{"formula": "LiGeON", "sg": "Pnma", "xc": "r2SCAN", "magnetization M [μB per atom]": 0.00}